According to DD-PBE0 on r2SCAN geometries, an extra Pb atom in amorphous Al2O3 (mean over cells' lowest sites) (remark: not checked against measurements; a learned potential made the glass) has a (2+/4+) transition level above the valence band of 1.46 eV.

At the r2SCAN level, an O atom (bonded to 2 In, 1 Ga and 1 Zn; 3.20 Å from the defect) at interstitial H (charge -1; as H on metal; nearest metals In at 1.9 Å, Zn at 1.9 Å, Zn at 2.5 Å, In at 3.2 Å and In at 3.3 Å) in amorphous InGaZnO4 (cooled at 3 K/ps) (remark: such values missed their lab check; a learned potential made the glass; usually not the lowest form at this charge; includes a lasting rearrangement of the glass) shows a nuclear quadrupole coupling constant C_Q of ¹⁷O of 1.31 MHz and an EFG asymmetry parameter η of 0.34.